Crystal; Case; Functional; Remark; s-electron gain inside the atomic sphere vs. the same atom with no defect
amorphous Ga-Zn-O with Ga:Zn = 1:2; "Zn atom (with a share of the trapped electrons; neighbours O at 1.94 and 1.94 Å; nearest metal Ga at 2.47 Å; 1.29 Å from the defect) at an O vacancy (charge 0; the missing O was bonded to 1 Ga and 2 Zn; nearest metals Zn at 1.3 Å, Ga at 1.6 Å, Zn at 2.2 Å, Zn at 3.4 Å and Ga at 3.4 Å)"; r²SCAN; a learned potential made the glass; 0.12
amorphous In-Ga-O with In:Ga = 2:1; "In atom (with a share of the trapped electrons; neighbours O at 2.07, 2.12 and 2.22 Å; nearest metal In at 2.86 Å; 3.28 Å from the defect) at interstitial H (charge -1; as a hydroxyl; nearest metals In at 2.6 Å, In at 2.6 Å, In at 2.8 Å, In at 2.9 Å and In at 3.3 Å)"; r²SCAN; "a learned potential made the glass; metals trap two of the electrons, and in HSE06 such forms are almost never as stable as charge +1"; 0.12